Interstitial germanium (Ge_{i}) diffusion in disilicon dinitride oxide [Cmc2_1, No. 36] (path: the lowest for long-range travel along one line, charge +2) was studied in HSE (remark: not checked against measurements), where its migration barrier equals 0.69 eV, its migration volume (positive if pressure raises the barrier) equals 3.2 Å³, its slope of the migration barrier with tensile biaxial strain in the (001) plane equals -35 meV/% and its slope of the migration barrier with tensile strain under uniaxial stress along [100] equals 34 meV/%.